Relaxed structures from a DFT study of Zr on Y's site next to a vacancy of O in Y2O3 (Ia-3); on the Y site with 6 O at a mean 2.28 Å

They can include metastable forms, forms that only their symmetry keeps from distorting, and reference structures, such as a clean host or a free molecule. Many lattices were held, and may come from another functional. Learned potentials proposed many of the starting structures, and made any amorphous part.

A supercell with the defect (95 O, 63 Y and 1 Zr atoms, net moment 1 μB), relaxed in HSE06:
159
Lattice="0 -10.6089 -10.6089 -10.6089 10.6089 0 10.6089 0 -10.6089" pbc="T T T"
O 6.785 -6.683 -20.17
O 9.548 -9.12 -19.832
O 1.368 -1.048 -19.739
Y 7.609 -5.303 -18.564
Y -2.311 0.003 -18.554
Y 5.302 -2.648 -18.229
Y -0.001 2.655 -18.219
O 9.225 -6.346 -17.394
O 3.927 -4.263 -17.403
O 1.375 1.04 -17.402
O 6.346 -6.797 -17.289
O 1.047 -3.82 -17.295
O -1.043 -1.491 -17.291
O 6.794 -3.922 -16.956
O 3.815 -1.385 -16.965
O -1.496 1.38 -16.948
Y 7.943 -7.614 -15.898
Y 0.009 -5.309 -15.909
Y 5.308 -5.316 -15.903
Y 2.657 -3.003 -15.914
Y -2.646 -2.313 -15.913
Y -0.001 0 -15.911
Y 2.65 2.301 -15.914
O 3.81 -6.714 -14.862
O -1.485 -3.936 -14.868
O 9.127 -3.914 -14.853
O 1.493 -1.382 -14.871
O -3.848 1.368 -14.864
O 4.264 -3.818 -14.533
O -4.249 -1.503 -14.535
O 6.363 -1.489 -14.532
O 1.043 1.489 -14.532
O -1.044 3.82 -14.53
O 3.879 -9.652 -14.423
O 6.679 -6.356 -14.407
O 1.385 -4.259 -14.425
O -1.378 -1.051 -14.421
O 3.924 1.042 -14.422
Y 5.257 -7.993 -13.567
Y 0.004 -2.655 -13.608
Y -2.304 -5.304 -13.258
Y 3.009 -5.3 -13.26
Y -2.998 0 -13.261
Y 2.303 0.001 -13.261
Y 7.603 0.003 -13.259
Y -2.307 5.306 -13.265
Zr 2.453 -10.414 -13.098
Y -0.018 -7.963 -12.898
Y -5.32 -2.648 -12.935
Y 5.307 -2.647 -12.911
Y 0.004 2.656 -12.915
O -6.739 -1.009 -12.157
O 1.388 -6.369 -12.112
O -3.929 -4.255 -12.111
O 6.7 -4.242 -12.098
O 3.924 -1.038 -12.1
O -1.37 1.047 -12.104
O 1.385 4.271 -12.107
O 4.302 -6.718 -11.992
O -1.047 -3.817 -11.99
O 1.043 -1.487 -11.992
O -4.216 1.505 -11.991
O 6.337 1.49 -11.989
O 4.261 3.825 -11.992
O -1.014 6.825 -11.982
O -1.491 -6.689 -11.654
O 3.819 -3.904 -11.655
O -3.851 -1.372 -11.663
O 1.494 1.386 -11.654
O -1.482 3.938 -11.653
O 1.419 -9.249 -11.636
O 6.794 -1.373 -11.649
Y 2.706 -7.639 -10.666
Y -5.306 -5.297 -10.61
Y 0.009 -5.312 -10.605
Y 5.312 -5.288 -10.604
Y -2.659 -2.99 -10.614
Y -7.969 -2.294 -10.618
Y 2.65 -2.301 -10.611
Y 0 0.002 -10.611
Y 5.295 0.002 -10.603
Y 10.575 -0.006 -10.606
Y -5.343 0.063 -10.647
Y -2.644 2.315 -10.608
Y 7.941 2.305 -10.602
Y 2.656 3.003 -10.611
Y 0.007 5.306 -10.609
Y -2.651 7.613 -10.606
O 1.49 -3.926 -9.572
O -1.492 -1.377 -9.572
O 3.803 1.38 -9.55
O -3.807 3.932 -9.56
O 1.496 6.694 -9.571
O -1.5 9.225 -9.554
O -6.807 1.387 -9.52
O -6.361 -1.484 -9.26
O 1.051 -6.813 -9.243
O -4.259 -3.813 -9.232
O 4.257 -1.491 -9.23
O -1.043 1.491 -9.228
O 1.047 3.82 -9.23
O -4.24 6.803 -9.227
O -1.38 -4.258 -9.12
O 1.377 -1.041 -9.121
O 6.675 1.046 -9.111
O -3.936 1.053 -9.135
O -6.677 4.252 -9.138
O 3.923 4.263 -9.12
O -1.372 6.347 -9.119
Y 0.007 -2.648 -8.29
Y -5.305 2.655 -8.3
Y 5.296 2.651 -8.296
Y -0.001 7.956 -8.3
Y 2.303 -5.328 -7.977
Y -7.616 -0.001 -7.955
Y -2.317 0 -7.968
Y -2.991 5.302 -7.957
Y 2.307 5.305 -7.954
Y 2.986 -0.017 -7.942
Y -0.002 2.659 -7.614
Y -5.294 7.949 -7.619
O -3.932 -1.044 -6.798
O 1.368 1.066 -6.778
O -1.374 4.26 -6.791
O -6.678 6.332 -6.81
O -3.921 9.555 -6.791
O 1.056 -3.851 -6.704
O -1.07 -1.474 -6.694
O -6.348 1.489 -6.675
O 4.252 1.478 -6.667
O -4.25 3.808 -6.686
O 3.835 -1.413 -6.377
O -3.808 6.678 -6.35
O -1.487 1.379 -6.349
O -9.122 3.917 -6.347
O 1.497 3.915 -6.34
Y 0.001 -5.294 -5.305
Y -2.645 -2.306 -5.305
Y -5.306 -0.002 -5.307
Y -0.01 0.014 -5.312
Y 2.651 2.28 -5.3
Y -2.653 2.998 -5.305
Y -5.298 5.295 -5.311
Y -7.93 7.595 -5.342
Y -5.316 10.571 -5.301
O -3.814 1.379 -4.261
O -6.797 3.921 -4.261
O -1.025 3.787 -3.928
O -6.332 6.772 -3.942
O -1.34 -1.033 -3.81
O 1.137 1.381 -3.821
O -3.916 4.253 -3.816
O -9.215 6.413 -3.818
Y 0.014 -2.63 -2.967
Y -5.308 2.652 -3.002
Y -7.604 5.315 -2.661
O -1.409 1.047 -1.482
O -9.504 9.233 -1.435
O -6.796 6.703 -1.053
